| Formula | Space group | System | Theory | Remark | Result |
|---|---|---|---|---|---|
| orthorhombic Ag2 Ge1 O3 | #19 | - | r²SCAN | - | compression modulus 89 GPa |
| tetragonal Ge2 Lu1 Zn1 | #123 | - | r²SCAN | - | average energy of a set of vacancies 0.46 eV |
| tetragonal Ag1 As1 Ga2 Se2 | #119 | - | r²SCAN | - | modulus of rigidity (G) 24 GPa; elastic modulus (E) 64 GPa |
| orthorhombic Al5 Si1 | #65 | - | r²SCAN | - | ρ 2.91 g/cm³; energy above the lowest-energy combination of other phases 96 meV atom⁻¹; cohesive energy 3.68 eV atom⁻¹; DOS at the Fermi level 0.36 per eV per atom |
| La10Te19 | P42/n | - | r²SCAN+rVV10 | - | compression modulus 56 GPa |
| Nb7Te6 | P-1 | (110) surface | RPBE | - | ΔE_H (RPBE) -0.19 eV; RPBE adsorption energy of H relative to that of N 0.94 eV |
| tetragonal In1 Ru1 Sc2 | #123 | - | GGA-PBEsol | - | ρ 6.75 g/cm³; energy above the lowest-energy combination of other phases -28 meV atom⁻¹; DOS at the Fermi level 0.34 per eV per atom |
| Lu4GeSe3 | I4/mmm | (100) surface | r²SCAN | - | work function Φ 2.85 eV |
| orthorhombic Mo1 N3 Y1 | #33 | - | r²SCAN | - | ρ 6.19 g/cm³; energy above the lowest-energy combination of other phases 43 meV atom⁻¹; cohesive energy 5.90 eV atom⁻¹ |
| Ir3Si2 | P-3m1 | dilute Zn solute | r²SCAN | - | ΔH_sol(Zn) 0.10 eV; enthalpy of solution of Zn at saturation 0.63 eV; volume change per Zn solute atom 1.8 Å³ |
| Fe2Al | C2/m | (11-2) surface | r²SCAN | - | work function Φ 4.56 eV |
| rhombohedral Fe6 Ga1(21-37) | #166 | - | r²SCAN | - | work function Φ 4.06 eV |
| Cs2LiLuCl6 | Fm-3m | (111) surface | r²SCAN | - | VBM depth below vacuum 6.61 eV |
| tetragonal Ni5 S2 Si1 | #139 | - | r²SCAN | the magnetic order is undecided | maximum local moment m_max 0.29 Bohr magnetons; volume magnetization μ_0M 0.00 T; abs((N_↑ − N_↓)/(N_↑ + N_↓)) at E_F 0.00 %; energy change from FM to the most stable non-FM ordering -2 meV per magnetic atom |
| Ba5Ti2N6 | P-1 | - | r²SCAN | - | volume 20.1 A^3/atom |
| monoclinic O3 Pd1 Se1 | #12 | - | PBEsol with ACBN0's U's | - | average p-shell U value of the most electronegative anion from the ACBN0 functional 5.6 eV |